Calculations on the aqueous cleavage of the B-N bond of B(OH)2-NHBH2 (a cluster model of boron nitride) by water (helped by H3PO4) (3 further explicit waters, etchant at 1 mol/L, associative path) with ωB97M-V/SMD//B3LYP-D4 (remark: this method missed its lab check) yield a relative Gibbs energy of intermediate 1 (adduct, 25 °C, separated reactants = 0) of 59.2 kJ/mol.

Calculations on aqueous-phase cleavage of the P-O linkage in the cluster PO(OH)$_{2}$-OPO(OH)$_{2}$ (PSG model) by HF with co-reacting H$_{3}$O⁺ (1 M pre-complexed etchant, +3 explicit H2O, associative route) with r2SCAN-D4/SMD//B3LYP-D4 (remark: this method missed its lab check) yield a relative Gibbs energy of intermediate 1 (adduct, 25 °C, separated reactants = 0) of 29.9 kJ/mol.

Calculations on Ge–Si bond oxidation in GeH(OH)$_{2}$-SiH$_{3}$ (SiGe cluster model) by aqueous H$_{2}$O$_{2}$ (3 additional explicit water molecules, 1 M etchant, stepwise oxidation) with ωB97M-V/SMD//B3LYP-D4 (remark: this method missed its lab check) yield a ΔG(IM1) vs. separated reactants (bond intact, 25 °C) of 74.7 kJ/mol.

With r2SCAN-D4/SMD//B3LYP-D4, we obtain for the Hf-O bond-breaking step in the wet etch of HfF$_{3}$-OSi(OH)$_{3}$ (cluster model of Hf silicate) by aqueous H$_{2}$O$_{2}$ (O-O bond retained) (3 extra explicit H2O, [etchant] = 1 M, incoming ligand coordinates to the metal first) (remark: this method missed its lab check; includes the metal's uptake of water; the metal may hold too few waters; forms with a further bridge, which can be much lower, were left out) a ΔG(INT1) at 25 °C relative to separated reactants (scissile bond intact, incoming non-water ligand coordinated to the metal) of -67.4 kJ/mol, a G$_{rel}$ of the 2nd TS (2 H transfers, T = 25 °C, zero at isolated reactants) of -57.5 kJ/mol and a Gibbs energy ΔG of the Hf–O bond-breaking transition state TS3 at 25 °C referenced to infinitely separated reactants of -49.5 kJ/mol.